TiSi2 [Cmcm], Ga migration by the vacancy mechanism, on Si's site, paired with a vacancy of Si, axes a < c < b by optB86b-vdW on r2SCAN geometries (remark: not checked against measurements) => impurity–vacancy binding energy (positive if attractive) -0.06 eV
NiAl [Pm-3m], Si migration by the vacancy mechanism, starting from Si on Ni's site and a vacancy of Ni, whose lowest pair has Si moved to Al's site by PBEsol on r2SCAN geometries (remark: not checked against measurements; the host rearranges differently round the pair and the lone vacancy) => impurity–vacancy binding energy (positive if attractive) 0.16 eV
cubic titanium nitride [#225], Y diffusion via vacancies, substitutional on the Ti site, paired with V_Ti by optB86b-vdW on r2SCAN geometries (remark: not checked against measurements) => impurity–vacancy binding energy (positive if attractive) 0.05 eV
Ti3SiC2 [P63/mmc], Sc migration by the vacancy mechanism, on Si's site, paired with a vacancy of Si by PBEsol on r2SCAN geometries (remark: not checked against measurements) => impurity–vacancy binding energy (positive if attractive) -0.07 eV